Simulation summary

According to DFT-PBEsol, FeCoPd4Cu10 in C2/m has a density of states within about 0.4 eV of the Fermi level of 0.676 states/eV per atom, a spin polarisation near the Fermi level of -40.30 % and a largest spin moment on one atom of 2.739 μB.
At the rVV10 level, MnTaMoIr in P-43m shows a density of states within about 0.4 eV of the Fermi level of 0.808 states/eV per atom, a spin polarisation near the Fermi level of 53.11 %, a shear modulus (Hill average) of 85.25 GPa, a Young's modulus (Hill average) of 226.6 GPa, a highest zone-centre vibration of the computed cell of 244.6 cm⁻¹ and a largest spin moment on one atom of 2.957 μB.
At the DFT-r2SCAN level, Mg3CdPbO6 in R3m (on the lattice of Mg3CdSnO6) shows a density of states within about 0.4 eV of the Fermi level of 0.392 states/eV per atom.
According to DFT (LDA), ZrNb3Se8 in R-3m has a density of states within about 0.4 eV of the Fermi level of 0.539 states/eV per atom.
At the vdW-DF-C09 level, Pb4Ge7C5 in Pm shows a density of states within about 0.4 eV of the Fermi level of 0.282 states/eV per atom.
According to OFR2, Co4NiVS8 in R3m (+3% biaxial strain in the (0001) plane) has a density of states within about 0.4 eV of the Fermi level of 0.347 states/eV per atom, a spin polarisation near the Fermi level of -13.45 % and a largest spin moment on one atom of 2.024 μB.
At the BEEF-vdW level, RuIr2Co in Pmmm (magnetic configuration: parallel) shows a density of states within about 0.4 eV of the Fermi level of 1.195 states/eV per atom, a spin polarisation near the Fermi level of -16.07 % and a largest spin moment on one atom of 1.381 μB.
According to LAK, In5GaNAs5 in Cm has a density of states within about 0.4 eV of the Fermi level of 0.084 states/eV per atom.
At the optPBE-vdW level, TiW2CrN4 in P3m1 (-3.6% biaxial strain parallel to (0001), zero out-of-plane strain) shows a density of states within about 0.4 eV of the Fermi level of 0.476 states/eV per atom.
At the DFT-PBEsol level, FePt3Ni8 in P2/m shows a density of states within about 0.4 eV of the Fermi level of 1.324 states/eV per atom, a spin polarisation near the Fermi level of -45.09 % and a largest spin moment on one atom of 2.880 μB.
According to vdW-DF3-opt2, V6TeSe in P3 (at 6 GPa) has a density of states within about 0.4 eV of the Fermi level of 0.627 states/eV per atom.
At the DFT (LDA) level, TaS2 in Pa-3 shows a density of states within about 0.4 eV of the Fermi level of 0.888 states/eV per atom.